First-principles data

According to r2SCAN+rVV10, the RP-type layered perovskite Ca2TiO4 (film orientation: (001), biaxial strain: +2%, space group: P42/ncm, axes: ideal Ruddlesden-Popper cell with a ≤ b) (remark: not checked against measurements) has a lattice constant a of 3.878 Å, a lattice constant b of 3.878 Å, a lattice constant c of 11.538 Å, a volume per formula unit of 86.76 Å³ and a mean bond angle at the anions that join octahedra of 169.8 degrees.

At the GGA-PBEsol level, polar orthorhombic (Pca21) HfO2 with Sc on 6.25% of the cation sites and W on 3.12% of the cation sites (stress-free, one quasi-random Hf29Sc2WO64 cell) (remark: not checked against measurements) shows a Hill bulk modulus of 211 GPa and a Hill shear modulus of 110 GPa.